Calculated properties

a-InGaZnO4 at a low density of 4.75 g/cm³, O atom (bonded to 2 In, 1 Ga and 1 Zn; 3.34 Å from the defect) at interstitial H (charge -1; as H on metal; nearest metals In at 1.8 Å, Ga at 2.8 Å, In at 3.1 Å, In at 3.1 Å and Zn at 3.2 Å); r²SCAN (remark: such values missed their lab check; a learned potential made the glass; usually not the lowest form at this charge); nuclear quadrupole coupling constant C_Q of ¹⁷O -2.54 MHz; EFG tensor asymmetry 0.56
elementary step H2* + F* → HF* + H* on tetragonal WSi2(112) with Si termination; optB88-vdW//rev-vdW-DF2 (remark: not checked against measurements); ΔE_rxn (species adsorbed separately) 1.06 eV
wurtzite GaN with Mg on 12.5% of the cation sites and compensating vacancies on 4.17% of the N sites, stress-free, one quasi-random Ga42Mg6N46 cell, single domain; r²SCAN (remark: not checked against measurements); C11 300 GPa; C12 117 GPa; C13 91 GPa; C33 318 GPa; C44 80 GPa
amorphous In-Ga-O with In:Ga = 1:2, O atom (neighbours Ga at 1.81 Å (which has 4 O), Ga at 1.90 Å (6 O), In at 2.02 Å (5 O); 2.5 Å from the defect) at an O vacancy holding one H (charge +1; as H on metal; the missing O was bonded to 2 In and 2 Ga; nearest metals Ga at 1.8 Å, Ga at 2.2 Å, In at 2.3 Å, In at 2.7 Å and Ga at 3.5 Å); r2SCAN ΔSCF (remark: not checked against measurements; a learned potential made the glass; includes a lasting rearrangement of the glass; without the cell's charged background, about 0.2 eV higher per unit of positive charge); O 1s core-level shift (CLS) from the mean O binding energy in the pristine film -0.07 eV